DFT results

compound  symmetry  method  result
CaO₅Ti₂  Pmmn  DFT (r2SCAN)  highest phonon frequency 969 cm-1; highest longitudinal phonon frequency at gamma 969 cm-1; mean phonon frequency 387 cm-1; Debye temperature of the mean phonon frequency 742 K; widest phonon gap 32 cm-1; zero point energy 71.9 meV/atom
NdPS  Pnma  DFT (r2SCAN)  highest phonon frequency 434 cm-1; mean phonon frequency 208 cm-1; Debye temperature of the mean phonon frequency 400 K; widest phonon gap 50 cm-1; zero point energy 38.8 meV/atom; isochoric specific heat at 298 K 0.328 J/(g K)